First-principles data

Within r2SCAN+rVV10, Fe_Cd in zinc-blende cadmium telluride [F-43m] is found to have a nearest-neighbour Fe–Te distance, charge state +1 of 2.62 angstrom, a Fe off-site displacement, q = +1 of 0.04 angstrom, a nearest-neighbour Fe–Te distance, charge state 0 of 2.67 angstrom and a Fe off-site displacement, q = 0 of 0.05 angstrom.
Fe on Ge's site in alpha-GeTe [R3m] was studied in HSE, where its nearest-neighbour Fe–Te distance, charge state 0 equals 2.78 angstrom, its Fe off-site displacement, q = 0 equals 0.07 angstrom, its nearest-neighbour Fe–Te distance, charge state -1 equals 2.72 angstrom and its Fe off-site displacement, q = -1 equals 0.05 angstrom.
Within HSE, Fe on Mo's site in free-standing monolayer 2H-MoTe2 (remark: r2SCAN+rVV10 and HSE06 give different structures; such sites, shapes and spins missed their lab check) is found to have a nearest-neighbour Fe–Te distance in charge state -1 of 2.58 angstrom and a Bader net charge on iron in charge state -1 of 0.51 e.